First-principles data

According to DFT (r2SCAN), a freestanding 0.63-nm-thick (110)-oriented thin film of RuAl [Pm-3m, #221] (thickness: 3 atomic layers, adsorbate: F (ordered, top side only), coverage: 7.9 atoms/nm²) has a relaxed interlayer distance between layers 1 and 2 from the top of 2.072 angstrom and a relaxed interlayer distance between layers 2 and 3 from the top of 2.079 angstrom.